Simulation summary

Ba2Au3ZnGe4 [P-4m2]; r²SCAN; wavelength (dip in reflectance) 570 nm; reflectance (dip in reflectance) 45 %
LaCu4Zn [No. 216]; r²SCAN; wavelength (dip in reflectance) 430 nm; reflectance (dip in reflectance) 53 %
Nb2GaC [R-3m]; r²SCAN; wavelength (dip in reflectance) 480 nm; reflectance (dip in reflectance) 48 %
Cr2Pt8P [P4/mmm]; r²SCAN; wavelength (dip in reflectance) 540 nm; reflectance (dip in reflectance) 60 %
Y3Rh2Ir [P4/mmm]; r²SCAN; wavelength (dip in reflectance) 480 nm; reflectance (dip in reflectance) 31 %
Sc3Hf4ZrN8 [No. 166]; r²SCAN; wavelength (dip in reflectance) 440 nm; reflectance (dip in reflectance) 1 %
Sc4Rh2Pt3 [No. 12]; r²SCAN; wavelength (dip in reflectance) 440 nm; reflectance (dip in reflectance) 41 %
Sr4Mg3Ir2 [No. 12]; r²SCAN; wavelength (dip in reflectance) 420 nm; reflectance (dip in reflectance) 40 %